Task: estimate the HISS result for interstitial O in amorphous InGaZnO4 of low density (5.24 g/cm³) (at a site where it rests at charge 0 as a peroxide ion, with O bonded to Ga at 1.87 Å, Zn at 2.11 Å, and O bonded to Ga at 1.91 Å, In at 2.54 Å) (remark: a learned potential made the glass; not checked against measurements, and a related check on crystals missed; a single hole may be bound too weakly; one site in one model; a lower form of another sort isn't counted).
Answer: effective correlation energy U -1.01 eV

Q: What does r2SCAN give for V_O near an interface of Hf0.5Zr0.5O2/SiO2/Si(001) (2.3 Å into the amorphous SiO2 from interface 3, the second interface of SiO2 with Hf0.5Zr0.5O2, at a site bonded to 2 Si) (remark: one site in one model; includes a wider rearrangement of the stack; not converged with the cell's size; the same calculation in HSE06 missed its lab check)?
A: The effective correlation energy U (charge +1) is -1.69 eV.

Q: What does HSE06 give for interstitial O in amorphous In-Ga-Zn oxide (In:Ga:Zn = 1:1:4) (at a site where it rests at charge 0 as a peroxide ion, with O bonded to Zn at 1.94 Å, Zn at 1.94 Å, In at 2.54 Å, and O bonded to In at 2.12 Å, Zn at 2.21 Å) (remark: a learned potential made the glass; not checked against measurements, and a related check on crystals missed; a single hole may be bound too weakly; one site in one model; a lower form of another sort isn't counted)?
A: The effective correlation energy U is -1.03 eV.

Q: What does HSE06 give for H interstitial near the amorphous HfO2/amorphous InGaZnO4 interface (1.9 Å into the amorphous InGaZnO4 from interface 1, bonded to 1 O at charge +1, bonded to 1 O at charge -1) (remark: one site in one model; the H stays a proton, with its electrons on the stack's own atoms; a charge may be bound only by the small cell; its depth differs with its charge; this method missed its lab check)?
A: The effective correlation energy U (charge 0) is -0.68 eV.

Task: estimate the HISS result for O interstitial in amorphous In-Ga-Zn-O (In:Ga:Zn = 3:1:1) (at a site where it rests at charge 0 as a peroxide ion, with O bonded to In at 2.11 Å, In at 2.11 Å, and O bonded to Zn at 2.06 Å, In at 2.15 Å) (remark: a learned potential made the glass; not checked against measurements, and a related check on crystals missed; a single hole may be bound too weakly; one site in one model; a lower form of another sort isn't counted).
Answer: effective correlation energy U -2.05 eV

Task: estimate the HISS result for interstitial H near the interface of Si3N4 on the polar faces of GaN (2.5 Å into the amorphous Si3N4 from interface 2, the N face, (000-1), of GaN against Si3N4, bonded to 1 N at charge +1, bonded to 1 Si at charge -1) (remark: one site in one model; the H stays a proton, with its electrons on the stack's own atoms; its depth differs with its charge; the same calculation in HSE06 missed its lab check).
Answer: effective correlation energy U (charge 0) -1.47 eV

Task: estimate the HISS result for O2 as a molecular interstitial in an amorphous oxide with cation composition Ga:Zn = 1:5 (at a site beside a void where it rests at charge 0 as a triplet O2 molecule, with O bonded to Zn at 2.40 Å, and O bonded to no metal) (remark: a learned potential made the glass; not checked against measurements, and a related check on crystals missed; one site in one model).
Answer: effective correlation energy U 0.42 eV

Q: What does HSE06 give for oxygen vacancy near the interface of (0001)-oriented Al0.25Ga0.75N with Al2O3 (3.0 Å into the amorphous Al2O3 from interface 1, the Ga face, (0001), of Al0.25Ga0.75N against Al2O3, at a site bonded to 4 Al) (remark: one site in one model; a lower structure may be missing; this method missed its lab check)?
A: The effective correlation energy U (charge +1) is 0.13 eV.

Q: What does HISS give for a gallium dangling bond back-bonded to three nitrogen atoms near the interface of SiO2 with the (1-100) surface of GaN (0.6 Å into the GaN from interface 1) (remark: one site in one model; the same calculation in HSE06 failed its lab check on Si and SiC)?
A: The effective correlation energy U (charge 0) is 1.03 eV.

Task: estimate the HSE06 (relaxed in HSE06) result for interstitial O in amorphous Ga-Zn oxide (Ga:Zn = 2:1) (at a site where it rests at charge 0 as a peroxide ion, with O bonded to Ga at 1.94 Å, Ga at 1.96 Å, and O bonded to Ga at 1.89 Å, Zn at 2.33 Å) (remark: a learned potential made the glass; not checked against measurements, and a related check on crystals missed; one site in one model).
Answer: effective correlation energy U 0.03 eV

Task: estimate the r2SCAN result for a near-interface Si vacancy in SiO2/Si(110) (1.0 Å into the Si from interface 1, at a site bonded to 1 O + 3 Si) (remark: one site in one model; includes a wider rearrangement of the stack; the same calculation in HSE06 missed its lab check).
Answer: effective correlation energy U (charge 0) 0.81 eV and effective correlation energy U (charge -1) 0.40 eV

Task: estimate the r2SCAN result for O at an interstitial site in amorphous Ga-Zn oxide (Ga:Zn = 5:1 at. ratio) (at a site where it rests at charge 0 as a peroxide ion, with O bonded to Ga at 1.94 Å, Ga at 2.27 Å, and O bonded to Ga at 1.92 Å, Zn at 2.25 Å, Ga at 2.32 Å) (remark: a learned potential made the glass; not checked against measurements, and a related check on crystals missed; a single hole may be bound too weakly; one site in one model).
Answer: effective correlation energy U 0.27 eV

Q: What does HISS give for an O vacancy near the interface of amorphous HfO2 on monolayer WS2 (3.2 Å into the amorphous HfO2 from interface 1, at a site bonded to 3 Hf) (remark: one site in one model; a lower structure may be missing; the same calculation in HSE06 missed its lab check)?
A: The effective correlation energy U (charge +1) is 1.08 eV.

Task: estimate the r2SCAN result for a Si vacancy close to the interface of a Si0.5Ge0.5 epilayer pseudomorphically strained to Si(001) (2.0 Å into the Si from interface 1, at a site bonded to 4 Si) (remark: one site in one model; a nearby site is lower; a lower state of another sort isn't counted; the same calculation in HSE06 missed its lab check).
Answer: effective correlation energy U (charge +1) 0.12 eV, effective correlation energy U (charge 0) 0.38 eV and effective correlation energy U (charge -1) -0.03 eV

Q: What does r2SCAN give for V_O near an interface of HfO2/SiO2/Si(001) (1.6 Å into the amorphous HfO2 from interface 2, the first interface of SiO2 with HfO2, at a site bonded to 3 Hf) (remark: one site in one model; the defect moves or rebonds away from this site; the same calculation in HSE06 missed its lab check)?
A: The effective correlation energy U (charge 0) is 0.60 eV.

Q: What does TASK give for interstitial H near the interface of Al2O3 on GaN(0001) (3.7 Å into the amorphous Al2O3 from interface 1, the Ga face, (0001), of GaN against Al2O3, bonded to 1 O at charge +1, bonded to 1 Al at charge -1) (remark: one site in one model; its depth differs with its charge; the same calculation in HSE06 missed its lab check)?
A: The effective correlation energy U (charge 0) is -4.04 eV.

Task: estimate the HISS result for an interstitial O2 molecule in amorphous In-Ga-Zn oxide (In:Ga:Zn = 2:3:1) (at a site beside a void where it rests at charge 0 as a triplet O2 molecule, with O bonded to In at 2.53 Å, and O bonded to no metal) (remark: a learned potential made the glass; not checked against measurements, and a related check on crystals missed; one site in one model).
Answer: effective correlation energy U 0.57 eV

Task: estimate the HSE06 (relaxed in HSE06) result for an interstitial O2 molecule in amorphous In-Ga-Zn oxide (In:Ga:Zn = 1:1:2) (at a site beside a void where it rests at charge 0 as a triplet O2 molecule, with O bonded to no metal, and O bonded to no metal) (remark: a learned potential made the glass; not checked against measurements, and a related check on crystals missed; one site in one model).
Answer: effective correlation energy U 0.49 eV

Task: estimate the HISS result for O interstitial near the amorphous HfO2/amorphous In3GaZn2O8 interface (5.9 Å into the amorphous HfO2 from interface 1, bonded to 2 Hf + 1 O at charge +2, bonded to 3 Hf at charge -2) (remark: one site in one model; the same calculation in HSE06 missed its lab check).
Answer: effective correlation energy U (charge 0) 3.58 eV

Q: What does HSE06 (relaxed in HSE06) give for the self-trapped-hole peroxide state (q = +2) in a-In-Ga-Zn-O with In:Ga:Zn = 1:2:1 (on atoms within a few Å of an O site at the top of the valence band, originally bonded to Ga at 1.92 Å, Zn at 1.92 Å, Zn at 1.95 Å, In at 2.41 Å) (remark: a learned potential made the glass; not checked against measurements, and a related check on crystals missed; one site in one model; includes a lasting rearrangement of the glass)?
A: The effective correlation energy U is -0.56 eV.

Task: estimate the HSE06 (relaxed in HSE06) result for a single N-for-O substitution in amorphous-phase In2O3 (at an O site originally bonded to In at 2.07 Å, In at 2.08 Å, In at 2.14 Å) (remark: a learned potential made the glass; not checked against measurements, and a related check on crystals missed; one site in one model).
Answer: effective correlation energy U 0.49 eV

Task: estimate the HSE06 (relaxed in HSE06) result for a substitutional nitrogen impurity (N_O) in amorphous In-Ga-Zn-O of composition In:Ga:Zn = 2:1:2 (at an O site originally bonded to Ga at 1.82 Å, Ga at 1.85 Å, Zn at 1.98 Å) (remark: a learned potential made the glass; not checked against measurements, and a related check on crystals missed; one site in one model).
Answer: effective correlation energy U 0.02 eV

Task: estimate the DD-PBE0 result for N on O's site in amorphous In-Zn oxide (In:Zn = 2:1) (at an O site originally bonded to In at 2.10 Å, In at 2.18 Å, In at 2.26 Å, In at 2.26 Å) (remark: a learned potential made the glass; not checked against measurements, and a related check on crystals missed; a single hole may be bound too weakly; one site in one model).
Answer: effective correlation energy U -0.65 eV

Task: estimate the r2SCAN result for the N dopant at the O site of amorphous In-Zn-O with cation ratio In:Zn = 1:2 (at an O site originally bonded to In at 2.11 Å, In at 2.13 Å, In at 2.26 Å, In at 2.32 Å) (remark: a learned potential made the glass; not checked against measurements, and a related check on crystals missed; a single hole may be bound too weakly; one site in one model; includes a lasting rearrangement of the glass).
Answer: effective correlation energy U -0.63 eV